{"formula": "methylated amorphous SiO2 (a model of SiOCH), with 2.8 Si-CH3 and 1.4 OH per nm²", "case": "reaction [C2H3O2]* + Ru(dmbd)(CO)3 → [C2H3O2]Ru(dmbd)(CO)2* + CO (Ru(dmbd)(CO)3 = tricarbonyl(2,3-dimethylbutadiene)ruthenium) at a full inhibitor layer of acetic acid (bound by AcOH + OH* → C2H3O2* + H2O; 0.7 per nm²), 1.45 nm² cell, gas at 10 Pa", "xc": "transition-state theory on ωB97M-V//r2SCAN+rVV10", "remark": "not checked against measurements; from a constrained structure, not a true saddle; one patch of a glass that a learned potential made; the slab may have a lower form; with estimated vibrations", "log10 of the surface reaction rate constant relative to the adsorbed state, k in s⁻¹, T = 250 °C": -5.6}
{"formula": "amorphous Al₂O₃ surface with an OH density of 7.2 nm⁻²", "case": "reaction iPrOH → OiPr* + H* (by O-H scission; iPrOH = isopropanol), supercell area 1.11 nm², p_gas = 10 Pa", "xc": "transition-state theory on ωB97M-V//r2SCAN+rVV10", "remark": "r2SCAN+rVV10 missed its lab check on sticking probabilities; one patch of a glass that a learned potential made; the slab has a lower form; with estimated vibrations", "log10 of the surface reaction rate constant relative to the adsorbed state, k in s⁻¹, T = 250 °C": 6.7}